First-principles data

## Hf2TaNb5S12 (hafnium tantalum niobium sulfide) (P1)
HSE results
volume: 21 Å³/atom

## HfZr3Pd2 (P4mm)
r²SCAN results
volume: 20 Å³/atom

## MgZnTe2 (magnesium zinc telluride) (P-4m2), -2.4% axial strain in the [001] direction
TM results
volume: 30 Å³/atom

## Al2In3SbAs4 (R3m)
GGA-PBEsol results
volume: 27 Å³/atom